Crystal  System  Theory  Remark  σp (direct multiphonon, 300 K, q = +1) [cm²]
4H-SiC  phosphorus-vacancy pair (P_C–V_C), hexagonal and quasi-cubic C sites, net spin 1 μB at charge +2 and 0 μB at charge +1, metastable configuration at charge +2  HISS + one-dimensional multiphonon theory with HSE06 coupling  such values missed their lab check badly, and real capture can be far faster  3.5e-18